Calculated properties

When Co₅Ni(101̄0) (#189) (14.8 Å thick) is calculated with r2SCAN, the surface energy per unit area is 2.5 J/m^2.
We ran SCAN on a sheet of SrMgBiI (R-3m) (2 layers) and found that its computed Eg (direct) is 1.579 eV.
We ran PET-OMat-S (machine-learned potential) on a Zn-on-Al substitution (8-fold site) in LaPt₄Al₃ (#166) (site fraction 1/21) and found that its substitution energy is 1.0 eV.
We ran LDA on a 2D sheet of Zr₂TaSe₆ (#12) (1-layer slab) and found that its average DOS within approximately ±0.2 eV of the Fermi level is 0.364 states/eV per atom.